Calculated properties

Task: estimate the PET-OMat-S (machine-learned potential) result for orthorhombic Nb6Mo5Pt (space group Immm).
Answer: arithmetic mean of the Voigt and Reuss shear moduli 78.73 GPa, VRH Young's modulus 210.3 GPa, VRH Poisson's ratio 0.336, longitudinal sound velocity v_l (polycrystalline) 5.620 km s⁻¹, aggregate shear-wave velocity V_S 2.795 km s⁻¹ and Debye temperature from elastic constants 363.7 K

Q: What does rev-vdW-DF2 give for tetragonal CaRuIrSi2 (1 0 0) (space group I-4m2) (8.2 Å film)?
A: The work function is 4.47 eV.

Task: estimate the DFT-LDA result for neutral interstitial Cu (Cu_i) in orthorhombic BaCu2O3 (space group Cmmm) (36-atom cell).
Answer: near-Fermi-level density of states (DOS, window half-width ≈ 0.4 eV) 0.312 states/eV per atom

Task: estimate the HSE06+D3(BJ) result for N replacing S (N_S) (site 2 of 4) in hexagonal TaNbW2S8 (space group P-6m2) (1 in 24).
Answer: near-Fermi-level density of states (DOS, window half-width ≈ 0.4 eV) 0.325 states/eV per atom

Task: estimate the DFT (r2SCAN) result for a neutral C interstitial in Zr3CN2 (space group P-6m2) (36-atom cell).
Answer: near-Fermi-level density of states (DOS, window half-width ≈ 0.4 eV) 0.262 states/eV per atom

Q: What does DFT (r2SCAN) give for a neutral Ir vacancy in Ba2IrMnO6 (space group Fm-3m) (40-atom cell)?
A: The mean outward displacement of first-shell atoms from the defect site is 0.255 Å and the greatest distance moved by any host atom is 0.255 Å.

Task: estimate the PET-MAD-S 1.6 (machine-learned potential) result for cubic YRuRhSn (space group F-43m).
Answer: enthalpy of formation -0.62 eV atom⁻¹

Q: What does hybrid DFT (HSE06) give for a neutral Cu interstitial in FrCu3S2 (space group P-3m1) (36-atom cell, from the pure elements) (remark: doubtful: it includes the strain energy of another functional's geometry)?
A: The ΔE_f is 2.24 eV.

Q: What does SevenNet-l3i5+D3(BJ) (machine-learned potential) give for a neutral K antisite on the Ca site (K_Ca) in monoclinic K2CaSnO4 (space group P2/m) (32-atom cell, from the pure elements)?
A: The ΔE_f is 4.88 eV.

Task: estimate the MS-PBEl result for Pt replacing Ir (Pt_Ir) in rhombohedral IrPd3Al4 (space group R3) (1 in 4).
Answer: near-Fermi-level density of states (DOS, window half-width ≈ 0.4 eV) 0.358 states/eV per atom

Task: estimate the DFT (PBEsol) result for Ga replacing Si (Ga_Si) (site 4 of 4) in trigonal SnGe5Si2 (space group P3m1) (1 in 12).
Answer: ΔE_sub -0.28 eV

Task: estimate the r²SCAN+rVV10 result for Ca replacing Zr (Ca_Zr) (8-fold site) in tetragonal Zr3GeO8 (space group I-42m) (1 in 6).
Answer: total magnetization of the cell 2 μB and highest spin magnetic moment among all atomic sites 0.237 μB

Q: What does DFT-LDA give for the (100) surface of RbAgInCl6 (space group C2) (3.5 Å film)?
A: The work function is 6.23 eV.

Task: estimate the DFT (r2SCAN) result for As replacing P (As_P) in tetragonal SrRh2P2 (space group I4/mmm) (1 in 10).
Answer: near-Fermi-level density of states (DOS, window half-width ≈ 0.4 eV) 0.625 states/eV per atom

Task: estimate the SevenNet-0+D3(BJ) (machine-learned potential) result for tetragonal Zn2CdHgTe4 (space group I-42m).
Answer: enthalpy of formation -0.31 eV atom⁻¹

Task: estimate the DFT (PBEsol) result for a neutral vacant Ir site (Va_Ir) in hexagonal SrIr2In9 (space group P6/mmm) (36-atom cell, from the pure elements).
Answer: ΔE_f 0.88 eV

Q: What does DFT (r2SCAN) give for a neutral Ti antisite on the Co site (Ti_Co) (6-fold site) in orthorhombic Co2TiO4 (cobalt orthotitanate) (space group Imma) (28-atom cell, from the pure elements) (remark: not the ground state)?
A: The ΔE_f is -4.45 eV.

Task: estimate the hybrid DFT (HSE06) result for tetragonal MgNi4As2 (0 0 1) (space group P4_2/mnm) (3.7 Å film).
Answer: near-Fermi-level density of states (DOS, window half-width ≈ 0.2 eV) 0.528 states/eV per atom

Q: What does DFT (PBEsol) give for Au replacing Cu (Au_Cu) (next to 2 Cu, 6 Ni and 4 Sn) in orthorhombic Ni3Cu3Sn2 (space group Pmmm) (1 in 12)?
A: The near-Fermi-level density of states (DOS, window half-width ≈ 0.4 eV) is 0.535 states/eV per atom.

Q: What does DFT (PBEsol) give for a neutral Al antisite on the Sb site (Al_Sb) in trigonal InAlAsSb (space group P3m1) (36-atom cell) (remark: doubtful)?
A: The total magnetization of the cell is 0.389 μB and the highest spin magnetic moment among all atomic sites is 0.062 μB.

Q: What does BEEF-vdW give for a neutral Hf vacancy in HfIrGe (space group P63mc) (36-atom cell, from the pure elements) (remark: doubtful: it includes the strain energy of another functional's geometry)?
A: The ΔE_f is 2.93 eV.

Q: What does DFT (PBEsol) give for rhombohedral GeSi8C (11-20) (space group R3m) (7.4 Å film)?
A: The mean nearest-neighbour (NN) spacing is 2.204 Å, the slab thickness between the outermost nuclei is 6.804 Å and the minimum interatomic distance is 1.816 Å.

Q: What does r²SCAN+rVV10 give for Mg2VI6 (space group C2/m)?
A: The enthalpy of formation is -1.37 eV atom⁻¹.

Q: What does optB86b-vdW give for tetragonal Fe4Co3Ni9 (space group P-4m2)?
A: The near-Fermi-level density of states (DOS, window half-width ≈ 0.4 eV) is 0.870 states/eV per atom, the spin polarisation in the vicinity of the Fermi level is -50.74 % and the highest spin magnetic moment among all atomic sites is 2.828 μB.